DFT results

## HgCs2O2 in No. 139
r²SCAN+rVV10 results
heat of formation: -1.20 eV atom⁻¹